Simulation summary

According to r2SCAN, CsCeTa2O7 (P4/mmm) has a largest atom-resolved magnetic moment of 0.97 Bohr magnetons, a magnetization of 0.07 T and an energy change from FM to the most stable non-FM ordering of 2 meV per magnetic atom. According to r²SCAN+rVV10, GdScS3 (Pnma) has a mass per unit volume of 4.65 g cm⁻³, an energy relative to competing phases of -1 meV atom⁻¹ and a cohesive energy of 5.86 eV/atom. At the r²SCAN+rVV10 level, Tl2Pt3Se2S2 (P2/m) shows a theoretical minimum vertical gap between the valence and conduction bands of 0.40 eV. At the r2SCAN level, Ra2MgTeO6 (Fm-3m) shows a magnetic moment per atom of 0.00 μB/atom.